Simulation summary

Task: estimate the harmonic transition-state theory on r2SCAN+rVV10//rev-vdW-DF2 result for the bond-breaking step MoCl₅* → MoCl₄* + chlorine adatom on molybdenum (110) with a preadsorbed C₂H₅ density of 3.6 nm⁻² (1.12 nm² of surface per periodic cell) (remark: the same calculation in rev-vdW-DF2 missed its lab check on clean surfaces' barriers; the layer rearranges into a higher form than its reference, and a lower one may exist; it may split as it lands; only an estimate, as no saddle converged; may be too fast, as any rise to the separated fragments isn't counted; further bonds break past the saddle).
Answer: log10(k_f/s⁻¹) at 200 °C 10.8, log10(k_f/s⁻¹) at 300 °C 11.0 and log10(k_f/s⁻¹) at 400 °C 11.2

Task: estimate the harmonic transition-state theory on r2SCAN+rVV10//rev-vdW-DF2 result for the reaction Mo(OH)* → Mo* + OH* on Si-terminated hexagonal MoSi2(10-11) (remark: the same calculation in rev-vdW-DF2 missed its lab check on barriers; the saddle has no imaginary mode on a rigid slab).
Answer: log10(k_f/s⁻¹) at 200 °C 2.4, log10(k_f/s⁻¹) at 300 °C 4.0, log10(k_f/s⁻¹) at 400 °C 5.1 and log10 of the reverse rate coefficient in s⁻¹ per surface site at 300 °C, for unit coverages of the reacting species 9.1

Task: estimate the harmonic transition-state theory on optB88-vdW//rev-vdW-DF2 result for the surface reaction AlI* ⟶ Al* + I* on the Al/Ni-terminated NiAl(110) slab (remark: the same calculation in rev-vdW-DF2 missed its lab check on barriers).
Answer: log10(k_f/s⁻¹) at 200 °C 5.4, log10(k_f/s⁻¹) at 300 °C 6.6, log10(k_f/s⁻¹) at 400 °C 7.5, log10 of the reverse rate coefficient in s⁻¹ per surface site at 300 °C, for unit coverages of the reacting species 11.2 and log10 of the reactive sticking probability at 300 °C 0.0

Q: What does harmonic transition-state theory on optB88-vdW//rev-vdW-DF2 give for the reaction Ir(EtCp)* + H* → Ir* + EtCpH* on Al/Ir-terminated IrAl(110) (EtCpH: 1-ethylcyclopentadiene) (remark: the same calculation in rev-vdW-DF2 missed its lab check on barriers; a much lower path may exist; DFT didn't follow the whole path)?
A: The log10 of the site-normalized forward rate constant in s⁻¹ at unit coverages, 200 °C is -10.3, the log10 of the site-normalized forward rate constant in s⁻¹ at unit coverages, 300 °C is -6.4, the log10 of the site-normalized forward rate constant in s⁻¹ at unit coverages, 400 °C is -3.7 and the log10 of the reverse rate coefficient in s⁻¹ per surface site at 300 °C, for unit coverages of the reacting species is 5.8.